First-principles data

Fe₂IrZn (Cmmm, #65), spins 120° spiral
functional: hybrid DFT (HSE06)
calculated bandgap energy: 0.00 eV

Bi2YS4Cl (C2/m), at 1.5 GPa
functional: SCAN0
calculated bandgap energy: 3.32 eV

TaTiW₄ (C2/m, #12), +0.8% uniaxial strain along [010]
functional: EAM (force field)
volume per atom: 16.4 A^3/atom

Ir₂SiZr (Cmcm, #63), -1.5% biaxial strain in the (010) plane
functional: DFT (r2SCAN)
longest Zr–X distance (X = first-shell neighbor): 3.295 Å
ε_zz (z normal to the (010) plane): 1.390 %